At the r²SCAN on HSE06 geometries level, Zr-site La next to Hf-site Ga in ordered Hf0.5Zr0.5O2 [#7] (polar orthorhombic phase, Hf and Zr in alternate (001) planes, charge -1, spin 1/2, about C1 symmetry, nucleus: O with 2 Zr at 2.05 to 2.16 Å and 1 Hf at 2.13 Å, 2.68 Å from the atom with the most spin) (remark: this charge is never the stable one; in a test radical the isotropic part was over 25% off the all-electron value) shows an isotropic hyperfine interaction with the oxygen-17 nucleus of -3.22 MHz and an A_dip(¹⁷O) (A∥ = A_iso + 2A_dip) of -3.73 MHz.

At the PBEsol on HSE06 geometries level, Al-site Os in α-alumina (charge +2, spin 3/2, about C3 symmetry, nucleus: O with 4 Al at 1.79 to 1.98 Å, 3.81 Å from the atom with the most spin, mean of 3 alike) shows an isotropic hyperfine interaction with the oxygen-17 nucleus of -1.32 MHz, an A_dip(¹⁷O) (A∥ = A_iso + 2A_dip) of -0.57 MHz, a CQ(¹⁷O) of 2.11 MHz and an integrated spin magnetization in the atom's Voronoi volume of 0.008 electrons.

At the r²SCAN on HSE06 geometries level, Mg on Hf's site next to Ta on Hf's site in HfO2 [Pca21] (charge 0, spin 1/2, about C1 symmetry, nucleus: O with 3 Hf at 2.05 to 2.15 Å, 2.76 Å from the atom with the most spin) (remark: this charge is never the stable one; the electron may be partly the host's own; in a test radical the isotropic part was over 25% off the all-electron value) shows an isotropic hyperfine interaction with the oxygen-17 nucleus of -6.03 MHz and an A_dip(¹⁷O) (A∥ = A_iso + 2A_dip) of -4.85 MHz.

According to r²SCAN on HSE06 geometries, Pd on Zr's site in monoclinic ZrO2 [P21/c] (charge +2, spin 1, about C1 symmetry, nucleus: O with 3 Zr at 2.03 to 2.22 Å, 2.72 Å from the atom with the most spin) (remark: a lower, rearranged state exists; in a test radical the isotropic part was over 25% off the all-electron value) has an isotropic hyperfine interaction with the oxygen-17 nucleus of -7.29 MHz and an A_dip(¹⁷O) (A∥ = A_iso + 2A_dip) of -6.35 MHz.